When BFeMg2O5 ludwigite is calculated with r²SCAN+U and HSE06, the vibrational frequency with the highest IR intensity is 1223 cm^-1, the integrated molar absorption coefficient of the strongest IR band is 1531 km/mol, the combined IR intensity of all vibrational modes is 7195 km/mol and the highest longitudinal-optic (LO) polar mode frequency is 1375 cm^-1.

When CsF5NiPd in Imma, #74 is calculated with r²SCAN+U and HSE06, the vibrational frequency with the highest IR intensity is 519 cm^-1, the integrated molar absorption coefficient of the strongest IR band is 450 km/mol, the combined IR intensity of all vibrational modes is 1562 km/mol and the highest longitudinal-optic (LO) polar mode frequency is 585 cm^-1.

We ran r2SCAN on O6Pb2TiZr in Cm, #8 and found that its vibrational frequency with the highest IR intensity is 210 cm^-1, its integrated molar absorption coefficient of the strongest IR band is 2071 km/mol, its combined IR intensity of all vibrational modes is 14764 km/mol and its highest longitudinal-optic (LO) polar mode frequency is 722 cm^-1.

We ran r2SCAN on rutile F2Zn and found that its vibrational frequency with the highest IR intensity is 388 cm^-1, its integrated molar absorption coefficient of the strongest IR band is 261 km/mol, its combined IR intensity of all vibrational modes is 675 km/mol and its highest longitudinal-optic (LO) polar mode frequency is 506 cm^-1.

We ran r2SCAN on Bi2O7Si2 in C2/m, #12 and found that its vibrational frequency with the highest IR intensity is 834 cm^-1, its integrated molar absorption coefficient of the strongest IR band is 2528 km/mol, its combined IR intensity of all vibrational modes is 11799 km/mol and its highest longitudinal-optic (LO) polar mode frequency is 1107 cm^-1.

When CoO4Rh2 in Fd-3m, #227 is calculated with r²SCAN+U and HSE06, the vibrational frequency with the highest IR intensity is 523 cm^-1, the integrated molar absorption coefficient of the strongest IR band is 3841 km/mol, the combined IR intensity of all vibrational modes is 4138 km/mol and the highest longitudinal-optic (LO) polar mode frequency is 646 cm^-1.

When AlB4H16K in Fddd, #70 is calculated with r2SCAN, the vibrational frequency with the highest IR intensity is 2507 cm^-1, the integrated molar absorption coefficient of the strongest IR band is 574 km/mol, the combined IR intensity of all vibrational modes is 5684 km/mol and the highest longitudinal-optic (LO) polar mode frequency is 2581 cm^-1.

When O2SeSr2TeZn2 in P3m1, #156 is calculated with r2SCAN, the vibrational frequency with the highest IR intensity is 309 cm^-1, the integrated molar absorption coefficient of the strongest IR band is 1348 km/mol, the combined IR intensity of all vibrational modes is 3255 km/mol and the highest longitudinal-optic (LO) polar mode frequency is 594 cm^-1.

We ran r²SCAN and HSE06 on CoNa2S2 in Ibam, #72 and found that its vibrational frequency with the highest IR intensity is 265 cm^-1, its integrated molar absorption coefficient of the strongest IR band is 390 km/mol, its combined IR intensity of all vibrational modes is 1165 km/mol and its highest longitudinal-optic (LO) polar mode frequency is 346 cm^-1.

We ran r²SCAN+rVV10 and r²SCAN on BiS3Sb in C2/m, #12 and found that its vibrational frequency with the highest IR intensity is 223 cm^-1, its integrated molar absorption coefficient of the strongest IR band is 1058 km/mol, its combined IR intensity of all vibrational modes is 3783 km/mol and its highest longitudinal-optic (LO) polar mode frequency is 324 cm^-1.

When ZrTiO4 in P1 is calculated with r2SCAN, the vibrational frequency with the highest IR intensity is 384 cm^-1, the integrated molar absorption coefficient of the strongest IR band is 898 km/mol, the combined IR intensity of all vibrational modes is 9618 km/mol and the highest longitudinal-optic (LO) polar mode frequency is 829 cm^-1.

When AgO14P4Ru2 in P-1, #2 is calculated with PBEsol+U, the vibrational frequency with the highest IR intensity is 886 cm^-1, the integrated molar absorption coefficient of the strongest IR band is 4206 km/mol, the combined IR intensity of all vibrational modes is 23070 km/mol and the highest longitudinal-optic (LO) polar mode frequency is 1197 cm^-1.

We ran r²SCAN+rVV10 and r²SCAN on Ba3SrCa2Te6 in C2/m and found that its vibrational frequency with the highest IR intensity is 137 cm^-1, its integrated molar absorption coefficient of the strongest IR band is 490 km/mol, its combined IR intensity of all vibrational modes is 2256 km/mol and its highest longitudinal-optic (LO) polar mode frequency is 194 cm^-1.

When B6Ba7HfO18 in R-3, #148 is calculated with r2SCAN, the vibrational frequency with the highest IR intensity is 1296 cm^-1, the integrated molar absorption coefficient of the strongest IR band is 6971 km/mol, the combined IR intensity of all vibrational modes is 25810 km/mol and the highest longitudinal-optic (LO) polar mode frequency is 1349 cm^-1.

When Sr3Ga3Ge2SbO14 in P321 is calculated with r2SCAN, the vibrational frequency with the highest IR intensity is 639 cm^-1, the integrated molar absorption coefficient of the strongest IR band is 1864 km/mol, the combined IR intensity of all vibrational modes is 12987 km/mol and the highest longitudinal-optic (LO) polar mode frequency is 831 cm^-1.

When Al3GaN4 in Cm, #8 is calculated with r2SCAN, the vibrational frequency with the highest IR intensity is 606 cm^-1, the integrated molar absorption coefficient of the strongest IR band is 2137 km/mol, the combined IR intensity of all vibrational modes is 8121 km/mol and the highest longitudinal-optic (LO) polar mode frequency is 883 cm^-1.